DFT results

| formula | system | theory | remark | initial-state chemical shift of the O 1s binding energy from its mean in the defect-free film [eV] | O 1s BE shift (initial state only, same atom, defective minus pristine) [eV] |
|---|---|---|---|---|---|
| a-InGaZnO₄ (low density, 4.75 g/cc) | O atom (bonded to 1 In, 1 Ga and 1 Zn; 3.42 Å from the defect) at an O vacancy (charge +2; the missing O was bonded to 1 Ga and 2 Zn; nearest metals Ga at 2.5 Å, Zn at 2.8 Å, Zn at 2.9 Å, In at 3.0 Å and Ga at 3.7 Å) | r2SCAN | not checked against measurements; a learned potential made the glass; without the cell's charged background, about 0.2 eV higher per unit of positive charge; with the core hole its sign may differ | -0.42 | 0.06 |